Calculations on WMoO6 (P1) with r²SCAN+U yield a theoretical density of 5.86 g/cm^3 and an energy relative to competing phases of 3 meV atom⁻¹. With r²SCAN+rVV10, we obtain for KSb2O4 (Fd-3m, no. 227) a maximum local magnetic moment of 0.19 μ_B, a μ_0M_s of 0.10 T, an absolute DOS spin polarization at EF of 82 % and an energy of the lowest non-ferromagnetic order relative to the ferromagnetic state of 6 meV per magnetic atom. With DFT (r2SCAN), we obtain for AgBi3O6 (P21/c) a B0 of 41 GPa. With r²SCAN+rVV10, we obtain for CdIn2PbP4 (I-4) a B0 of 64 GPa.